Computed values

Q: What does r²SCAN give for an In atom (neighbours O at 2.06, 2.07, 2.17, 2.18, 2.32 and 2.42 Å; nearest metal Zn at 2.97 Å; 7.2 Å from the defect) at an O vacancy holding one H (charge 0; as H on metal; the missing O was bonded to 2 Ga and 1 Zn; nearest metals Ga at 1.7 Å, Zn at 2.0 Å, Ga at 2.3 Å, Zn at 3.0 Å and Zn at 3.4 Å) in reduced-density amorphous InGaZnO<sub>4</sub> (ρ = 5.24 g cm⁻³) (remark: not checked against measurements; a learned potential made the glass; it may ionize in a larger cell; this method's Ga and In couplings were 30 to 70% too small in two measured radicals; the isotropic part lacks core polarization; this form is never the stable one in HSE06)?
A: The A<sub>iso</sub>(¹¹⁵In) is 81.2 MHz, the ¹¹⁵In hyperfine coupling tensor principal component (smallest in magnitude) is 79.3 MHz, the principal hyperfine parameter A<sub>ii</sub> of ¹¹⁵In (second largest in magnitude) is 79.7 MHz and the A<sub>max</sub>(¹¹⁵In) (hyperfine principal value of largest magnitude) is 84.7 MHz.